{"formula": "Si on Ga's site with added H near the interface of Al2O3 on GaN(0001)", "case": "at a depth of 6.1 Å in GaN, measured from interface 1 between its Ga face (0001) and Al2O3", "xc": "HISS", "remark": "one site in one model; the passivant doesn't stay bonded at the defect; the same calculation in HSE06 missed its lab check", "ε(+2/0) − E_VBM, GaN [eV]": 2.86}
{"formula": "V_O + F near the SiO2/GaN(1-100) interface", "case": "z = 0.7 Å into amorphous SiO2, with z = 0 at interface 1", "xc": "HISS", "remark": "one site in one model; a metastable level in HSE06; the same calculation in HSE06 missed its lab check", "ε(0/-1) − E_VBM, GaN [eV]": 3.83}